DFT results

Task: estimate the transition-state theory on rev-vdW-DF2//r2SCAN+rVV10 result for the reaction Mo(NtBu)2(NMe2)2 → Mo(NtBu)2(NMe2)* + NMe2* (Mo(NtBu)2(NMe2)2 = bis(tert-butylimido)bis(dimethylamido)molybdenum) at a full inhibitor layer of butylphosphonic acid (bound by BuPO3H2 → PC4H10O3* + ½ H2; 5.9 per nm²) on clean (110) facet of Mo (supercell area 1.54 nm², p<sub>gas</sub> = 10 Pa) (remark: not checked against measurements; a structure isn't fully relaxed; a surface atom is drawn up, over an unknown barrier; an inhibitor lifts off the surface, over an unknown barrier; from a constrained structure, not a true saddle; includes a rearrangement of the surface; its electronic state is in doubt; the inhibitors move aside, over an unknown barrier; with estimated vibrations).
Answer: activation energy of the reaction from the adsorbed state, from the local Arrhenius slope at 250 °C 4.49 eV, lg(k/s⁻¹) for the reaction starting from the adsorbed state, 250 °C -34.8 and log10 of the reactive sticking coefficient at 250 °C -50.6

Task: estimate the r2SCAN-D4//ωB97X-D3(BJ) result for the gas-phase complex formed between MoOF<sub>4</sub> and cyclic OSiH<sub>2</sub>OSiH<sub>2</sub>OSiH<sub>2</sub>OSiH<sub>2</sub> before they react to yield MoO(OSiH<sub>2</sub>OSiH<sub>2</sub>OSiH<sub>2</sub>OSiH<sub>2</sub>F)F<sub>3</sub> (singlet; second reactant: a molecular model of a siloxane ring of four Si; surface modeled: silica) (remark: not checked against measurements).
Answer: enthalpy at 298 K with respect to the infinitely separated reactants -51.2 kJ/mol

Task: estimate the ωB97M-V/C-PCM//B3LYP-D4 result for the aqueous cleavage of the Si-N bond of Si(CH3)2(NH2)-NHSiH3 (a cluster model of SiCN) by HF (3 further explicit waters, etchant at 1 mol/L, an alternative to the lowest path found, associative path) (remark: this method missed its lab check; ωB97M-V's Si-N barriers are far below those from measured etch rates).
Answer: Gibbs free energy barrier at 25 °C (largest rise from the reactants or any preceding minimum) 82.5 kJ/mol

Q: What does PBEsol ΔSCF on r2SCAN+rVV10 geometries give for an N atom (bonded to 2 C and Si) of intact adsorbed SiH2(NMe2)2 on pristine NiSi(010) in the Pnma setting with b as the smallest lattice parameter (0.89 nm⁻² coverage) (remark: its lab check passed, but had no case like this; the thin slab distorts; the surface is metastable, as it has a lower form; the hole is probably overscreened in this small cell)?
A: The N 1s core-level binding energy (CLBE, Fermi-level reference, aligned to one measured peak) is 399.27 eV.